r2SCAN+rVV10 predicts that In2SbAs in I-42d has an atomic volume of 31.2 Å³ per atom.

r²SCAN predicts that cubic ZrRh₃B in Pm-3m has an E_form of -0.80 eV/atom.

Boltzmann equation in r2SCAN+U gives tetragonal spinel manganese orthotitanate a κC/(κP + κC) at T = 300 K (r2SCAN+U phonon BTE) of 10.00 % and an average phonon linewidth-to-frequency ratio at 300 K from the Boltzmann transport equation with r2SCAN+U of 3.10 %.

r²SCAN gives Heusler ScNi₂In a mass per unit volume of 7.65 g/cm³, an energy above the convex hull of competing phases of 10 meV/atom, a cohesion energy of 4.37 eV/atom and a total density of states (TDOS) at EF of 0.59 per eV per atom.

r²SCAN gives the (11-21) surface of hexagonal HfZr₂ in P6/mmm an E_surf of 2.03 J/m^2.

r²SCAN gives orthorhombic WAl₄ in Cmmm (remark: the magnetic order is undecided) a largest local moment of 0.41 μB, a magnetisation μ0M of 0.10 T, an unsigned degree of spin polarisation at EF of 14 % and an energy of the lowest non-ferromagnetic order relative to the ferromagnetic state of 1 meV per magnetic atom.

r2SCAN, from the optical spectrum gives cubic Rh₃Bi₂S₂ in I2₁3 a free-carrier plasma energy of 2.47 eV.

HSE06 predicts that orthorhombic ZrSnSe₄ in Imm2 has a calculated bandgap energy of 0.89 eV.

r2SCAN+rVV10 gives HgIn4Te3 in I4/mcm a rigidity modulus of 15 GPa and a Young's modulus of 40 GPa.

r2SCAN+rVV10 gives tetragonal CrO(PO₄) in P4/n a lowest optical phonon frequency at Γ of 152 1/cm.

AMSET without the carriers' screening of phonons (r2SCAN's bands fitted to HSE06's, with spin-orbit coupling) predicts that Mg(OH)F in Pnma has a p-type carrier mobility at 600 K computed with AMSET of 1 cm2/V·s, a peak thermoelectric power factor (PF) for holes calculated with AMSET at 600 K of 1.7 μW/(cm K²), an AMSET-predicted Seebeck coefficient α at nh = 10¹⁹ cm⁻³ and T = 600 K of 508 μV/K, a peak p-type ZT at 600 K with an assumed lattice thermal conductivity of 0.10, an AMSET-calculated p-type mobility at 600 K along the axis with the second-highest mobility of 0.0 cm2/V·s and a Fröhlich scattering rate for holes in the pristine material at 600 K of 716.9 per ps.

r²SCAN predicts that the (111) surface of tetragonal LaHgSn₂ in P4/mmm has a vacuum work function of 3.73 eV.

r²SCAN gives orthorhombic Pt₅ZnGa₂ in Cmmm an atomic volume of 14.7 Å³ per atom.

HSE06 predicts that cubic Ca₆HfO₈ in Fm-3m has a HSE06 maximum zone-center phonon frequency without the non-analytical term correction of 625 1/cm, an IR intensity of the strongest mode (HSE06) of 5826 km/mol per formula unit, a volume-normalised total infrared band strength at the HSE06 level of 47.61 km/mol per Å³, a relative contribution of the most intense peak to the total infrared intensity at the HSE06 level of 56 % and a HSE06 frequency of the most intense IR mode of 284 1/cm.

r2SCAN+rVV10 gives the (001) surface of orthorhombic CrOF in Pmmn an E_surf of 0.22 J/m^2.

r2SCAN+rVV10 gives Cd2SnSiAs4 in I-4 a K0 of 64 GPa.

r2SCAN+U predicts that orthorhombic ferrous orthosilicate (Fe₂SiO₄) in Pnma has a thermal-conductivity-weighted median phonon mean free path Λ50 at 300 K (Boltzmann transport, r2SCAN with Hubbard U) of 16.9 nm and a 4-phonon to total scattering rate ratio τ_4ph⁻¹/τ_tot⁻¹ for heat-carrying modes (phonon BTE, r2SCAN+U, 300 K) of 9.3 %.

linear response in r2SCAN predicts that orthorhombic Ba₃Ag₃In in Cmcm has a λep of 0.45.

Boltzmann equation in r2SCAN gives rhombohedral Ca₄NiO₆ in R-3c an off-diagonal share of the lattice thermal conductivity at 300 K from r2SCAN Boltzmann transport of 10.78 %, a lattice thermal conductivity anisotropy κ_max/κ_min at 300 K (r2SCAN) of 1.29, a κ_lat along the lowest-conductivity axis (T = 300 K, r²SCAN) of 4.80 W m-1 K-1, a r2SCAN average phonon linewidth-to-frequency ratio at 300 K of 1.6 % and an orientation-averaged phonon thermal conductivity at 300 K from r²SCAN Boltzmann transport calculations of 5.26 W m-1 K-1.

r²SCAN predicts that Ga5Ge in Cmmm has a mass per unit volume of 6.44 g/cm³, an energy above the convex hull of competing phases of 202 meV/atom, a cohesion energy of 2.81 eV/atom and a total density of states (TDOS) at EF of 0.36 per eV per atom.

r2SCANh predicts that monoclinic AgZn₂BO₄ in Pc has a calculated min. direct gap of 2.09 eV, a mass per unit volume of 6.18 g/cm³ and an energy above the convex hull of competing phases of 99 meV/atom.

derived from AMSET without the carriers' screening of phonons (r2SCAN's bands fitted to HSE06's, with spin-orbit coupling), and from the phonons' Boltzmann equation (r2SCAN) gives tetragonal CuZn₂GaTe₄ in I-42m a ZT_max (p-type, T = 600 K, κph scaled from 300 K) of 0.186.

r²SCAN predicts that Ca3MgTe4 in Cmmm has a lattice thermal conductivity along the a axis at 300 K from the Boltzmann transport equation with r2SCAN of 3.73 W m-1 K-1, a component of the lattice thermal conductivity tensor along b at 300 K (DFT-r2SCAN, BTE) of 3.50 W m-1 K-1, a lattice contribution to the c-axis thermal conductivity at 300 K from Boltzmann transport theory at the r2SCAN level of 3.96 W m-1 K-1, a phonon mean-free-path at a normalised accumulated thermal conductivity of 0.5 at 300 K (Peierls–Boltzmann equation, r²SCAN) of 46.0 nm, a mean κ_lat at 300 K with no phonon–isotope scattering (r2SCAN phonon BTE) of 3.78 W m-1 K-1 and a four-phonon scattering rate of heat-carrying phonons normalized to their total rate at 300 K (Boltzmann equation, r2SCAN functional) of 17.8 %.

r²SCAN predicts that orthorhombic Sr₂RhO₃ in Immm has an E_form of -2.29 eV/atom.